Simulation summary

When Cr (Im-3m, #229) is calculated with r²SCAN+rVV10, the density of states within about 0.4 eV of the Fermi level is 0.673 states/eV per atom. We ran HSE06 on Sr7Au3 (P63mc) and found that its density of states within about 0.4 eV of the Fermi level is 0.652 states/eV per atom. We ran MS1 on a neutral Sr vacancy (site 4 of 4) in Sr3Mg2 (P4/mmm) (40-atom cell) and found that its density of states within about 0.4 eV of the Fermi level is 0.963 states/eV per atom. When PtPdSn4 (P4/mmm, #123) is calculated with r²SCAN+D3(BJ), the density of states within about 0.4 eV of the Fermi level is 0.352 states/eV per atom. When V_Cr^{×} in WCr2BiO8 (Cmmm, #65) (supercell size: 24 atoms) is calculated with HSE06, the density of states within about 0.4 eV of the Fermi level is 0.114 states/eV per atom, the spin polarisation near the Fermi level is 53.38 %, the net spin moment of the cell is 4.151 μB and the largest spin moment on one atom is 2.409 μB. We ran r²SCAN+SOC on V_Sb^{×} (site 1 of 2) in ScSb (P63/mmc, #194) (supercell size: 32 atoms) and found that its density of states within about 0.4 eV of the Fermi level is 0.350 states/eV per atom. When Hf_Ti (site 2 of 2) in Ti2Ir2Co2ZnGa (P-4m2, #115) (on 1 of 8 sublattice sites) is calculated with GGA-PBEsol, the density of states within about 0.4 eV of the Fermi level is 0.465 states/eV per atom, the spin polarisation near the Fermi level is 36.78 %, the net spin moment of the cell is 4.105 μB and the largest spin moment on one atom is 0.575 μB. We ran HSE06 on a neutral Sb vacancy in BaZnBiSb (C2/m) (32-atom cell) and found that its density of states within about 0.4 eV of the Fermi level is 0.192 states/eV per atom. When α-Sn (Fd-3m) is calculated with HSEsol, the density of states within about 0.4 eV of the Fermi level is 0.035 states/eV per atom. When SrYIr4 (F-43m, #216) is calculated with mBEEF, the density of states within about 0.4 eV of the Fermi level is 0.789 states/eV per atom. We ran r²SCAN on a neutral Ga vacancy (next to 6 Ga, 3 Hf and 3 V) in HfV3Ga2N2 (P3m1) (32-atom cell) and found that its density of states within about 0.4 eV of the Fermi level is 0.703 states/eV per atom. We ran BEEF-vdW on Pd_Ru^{×} in V6RuPd (Pm-3, #200) (supercell size: 32 atoms) and found that its density of states within about 0.4 eV of the Fermi level is 1.092 states/eV per atom. When V_Ga^{×} (4-fold site) in Ga2B5P6Sb (R3m, #160) (supercell size: 42 atoms) is calculated with GGA-PBEsol, the density of states within about 0.4 eV of the Fermi level is 0.136 states/eV per atom. We ran HSE06 on Nb_Hf in HfSb (P213, #198) (on 1 of 16 sublattice sites) and found that its density of states within about 0.4 eV of the Fermi level is 0.336 states/eV per atom. When Hf_Y in ordered YAs0.5Sb0.5 (R-3m, #166) (on 1 of 14 sublattice sites) is calculated with r²SCAN+SOC, the density of states within about 0.4 eV of the Fermi level is 0.156 states/eV per atom. When Nb substituting for Hf (site 1 of 3) in Hf5Rh4Zn (P4/mmm) (1 in 20) is calculated with r²SCAN, the density of states within about 0.4 eV of the Fermi level is 0.715 states/eV per atom. We ran GGA-PBEsol on Vac_Cu^{×} in V2PdCu (P4/mmm, #123) (supercell size: 32 atoms) and found that its density of states within about 0.4 eV of the Fermi level is 1.048 states/eV per atom. We ran r²SCAN+rVV10 on Au_Ni^{×} in Ni2AuAgSn4 (C2/m, #12) (supercell size: 32 atoms) and found that its density of states within about 0.4 eV of the Fermi level is 0.385 states/eV per atom. We ran GGA-PBEsol on V_Ge^{×} (next to 3 Ge and 6 Sc) in Sc3Ge4 (Cmcm, #63) (supercell size: 42 atoms) and found that its density of states within about 0.4 eV of the Fermi level is 0.452 states/eV per atom. We ran r²SCAN on Ga_Se^{×} (site 1 of 2) in Y6GaAs2Se3 (C2/m, #12) (supercell size: 36 atoms) and found that its density of states within about 0.4 eV of the Fermi level is 0.279 states/eV per atom. When Pt_Cu in AgCu2Ga2 (P4/mbm, #127) (on 1 of 12 sublattice sites) is calculated with HISS, the density of states within about 0.4 eV of the Fermi level is 0.165 states/eV per atom. When CsTi5Se8 (C2/m, #12) is calculated with r²SCAN, the density of states within about 0.4 eV of the Fermi level is 0.656 states/eV per atom. We ran MS-PBEl on Mo_Cr (9-fold site) in Cr5B2P (Fmmm, #69) (on 1 of 20 sublattice sites) and found that its density of states within about 0.4 eV of the Fermi level is 0.895 states/eV per atom. When a PtAu(10-10) slab (P63/mmc, #194) (14.5 Å thick layer) is calculated with LDA, the density of states within about 0.4 eV of the Fermi level is 0.739 states/eV per atom. We ran HSE06 on Y3RhGe3 (P-1, #2) and found that its density of states within about 0.4 eV of the Fermi level is 0.416 states/eV per atom. We ran r²SCAN on Au_Pd (12-fold site) in Pd7CuP2 (Fmmm, #69) (on 1 of 21 sublattice sites) and found that its density of states within about 0.4 eV of the Fermi level is 0.440 states/eV per atom. We ran vdW-DF-C09 on FeCo2NiSe6 (R3, #146) and found that its density of states within about 0.4 eV of the Fermi level is 0.755 states/eV per atom. We ran LDA on Cu6BiO8 (Fm-3m, #225) and found that its density of states within about 0.4 eV of the Fermi level is 0.554 states/eV per atom. We ran HSE06 on Pt_W^{×} in WPt6Au (P4/mmm, #123) (supercell size: 32 atoms) and found that its density of states within about 0.4 eV of the Fermi level is 0.661 states/eV per atom. When Co_Cu (next to 8 Al and 2 Ru) in RuIrCu2Al8 (P422, #89) (on 1 of 8 sublattice sites) is calculated with r²SCAN, the density of states within about 0.4 eV of the Fermi level is 0.409 states/eV per atom. When IrPd3Ge2Si2 (Pm) is calculated with r²SCAN, the density of states within about 0.4 eV of the Fermi level is 0.242 states/eV per atom. We ran GGA-PBEsol on Ag substituting for Au in Be12Au (I4/mmm) (1 in 4) and found that its density of states within about 0.4 eV of the Fermi level is 0.240 states/eV per atom.